According to LDA, a neutral Mn vacancy in Mn₃Sn₂S₂ (No. 166) (28-atom host supercell) (remark: doubtful: the moment doesn't fit the electron count, so bands are partly filled on this k-mesh) has a net spin magnetic moment per cell of 21.12 μ_B and a largest local spin magnetic moment μ_spin of 2.274 μ_B.